{"formula": "3C-carborundum", "case": "B dopant on a C site, 3C polytype, charge +1, spin 1, about C3v symmetry, nucleus: C with 4 Si at 1.88 to 1.90 Å, 3.09 Å from the atom with the most spin, mean of 6 alike", "xc": "HSE06", "remark": "the ground state is unsure", "principal ¹³C hyperfine value (smallest in size) [MHz]": 1.35, "principal ¹³C hyperfine value (middle in size) [MHz]": 2.73, "principal ¹³C hyperfine value (largest in size) [MHz]": 14.2, "core-polarization part of the isotropic ¹³C hyperfine coupling [MHz]": -5.04}
{"formula": "C", "sg": "Fd-3m", "case": "vacancy of C next to a vacancy of C, charge 0, spin 1, about C2 symmetry, nucleus: C with 3 C at 1.50 to 1.51 Å, 2.64 Å from the atom with the most spin, mean of 2 alike", "xc": "HSE06", "remark": "the ground state is unsure; may be spin-contaminated", "principal ¹³C hyperfine value (smallest in size) [MHz]": -35.8, "principal ¹³C hyperfine value (middle in size) [MHz]": -36.5, "principal ¹³C hyperfine value (largest in size) [MHz]": -89.1, "core-polarization part of the isotropic ¹³C hyperfine coupling [MHz]": 20.9}